DFT results

Task: estimate the rev-vdW-DF2 result for monoclinic As2Ge3Sb (space group C2/m, monoclinic).
Answer: calculated band gap Eg 0.00 eV

Q: What does DFT-HSE06 give for the (11-20) surface of Be2Hf (space group P6/mmm) (7.5 Å film)?
A: The calculated band gap Eg is 0.00 eV.

Task: estimate the mBEEF result for ScAgTe2 (space group R3m).
Answer: calculated band gap Eg 0.66 eV

Q: What does optB88-vdW give for tetragonal BaIn6Ir4 (space group I-42m, tetragonal)?
A: The calculated band gap Eg is 0.00 eV.

Q: What does N12-SX give for orthorhombic PtSe5Ta (space group Cmcm, orthorhombic)?
A: The calculated band gap Eg is 0.00 eV.

Q: What does DFT-HSE06 give for the (11-20) rhombohedral Mg2Pb2S5Sn surface (space group R-3m, rhombohedral) (3.9 Å slab)?
A: The calculated band gap Eg is 2.90 eV.

Q: What does DFT-PBEsol give for a (010)-cut slab of CoFe3Mn (approximately 8 Å thick, indexed in the ordered unit cell, with Pd on the outermost Mn sites)?
A: The calculated band gap Eg is 0.00 eV.

Task: estimate the HSE06+D3(BJ) result for trigonal PtS3SeZr (space group P3m1, trigonal).
Answer: calculated band gap Eg 0.91 eV

Task: estimate the HSE12s result for a (100)-cut slab of As5Sc4Ti (slab thickness ca. 8 Å, Miller indices {310} in the underlying cubic lattice, Hf substitution at the outermost Sc positions).
Answer: calculated band gap Eg 0.00 eV

Task: estimate the HSEsol result for the (110) surface of BeCdSe2 (space group I-42d) (4.0 Å film).
Answer: calculated band gap Eg 3.58 eV

Q: What does DFT-HSE06 give for the (1 1 0) cubic NiRuSc2 surface (space group Fm-3m, cubic) (6.7 Å slab)?
A: The calculated band gap Eg is 0.00 eV.

Task: estimate the DFT-HSE06 result for the (11-20) rhombohedral Cl2KTl surface (space group R3m, rhombohedral) (10.8 Å slab).
Answer: calculated band gap Eg 4.76 eV

Q: What does BEEF-vdW give for the (010) surface of In3Ga2As3Sb2 (space group Imm2) (8.7 Å film)?
A: The calculated band gap Eg is 0.32 eV.

Task: estimate the DFT-HSE06 result for the (10-10) surface of ScNi3Ga2 (space group P63/mmc) (10.5 Å film).
Answer: calculated band gap Eg 0.00 eV

Q: What does MGGAC give for CoI3 (space group C2/m)?
A: The calculated band gap Eg is 1.27 eV.

Task: estimate the r2SCANh result for rhombohedral Br2CsF12Rb (space group R-3m, rhombohedral).
Answer: calculated band gap Eg 5.17 eV

Task: estimate the PBEsol+D3 result for rhombohedral CCsO3 (space group R-3c, rhombohedral).
Answer: calculated band gap Eg 0.00 eV

Q: What does DFT (LDA) give for the (110) surface of Y4ScCu5 (space group P4/mmm) (7.2 Å film)?
A: The calculated band gap Eg is 0.00 eV.

Q: What does DFT-r2SCAN give for the (1 0 1) tetragonal ordered Ba2.5Ca0.5Mg2 surface (space group P4/mmm, tetragonal) (4.2 Å slab)?
A: The calculated band gap Eg is 0.00 eV.

Task: estimate the DFT-PBEsol result for the (100) surface of Ca2Zn3 (space group P4/mbm) (14.1 Å film).
Answer: calculated band gap Eg 0.00 eV

Q: What does DFT-PBEsol give for tetragonal Co2GeMn2SnTi2 (space group P-4m2, tetragonal)?
A: The calculated band gap Eg is 0.00 eV.

Task: estimate the HSE12s result for the (010) surface of Ca3Zn2Si4 (space group C2/m) (8.2 Å film).
Answer: calculated band gap Eg 0.00 eV

Q: What does DFT-HSE06 give for the (10-10) rhombohedral ordered ScTe0.5Se0.5 surface (space group R-3m, rhombohedral) (11.4 Å slab)?
A: The calculated band gap Eg is 0.00 eV.

Q: What does r2SCAN+rVV10 give for the (1 1 0) orthorhombic CaSe4Y2 surface (space group Imma, orthorhombic) (5.8 Å slab)?
A: The calculated band gap Eg is 2.48 eV.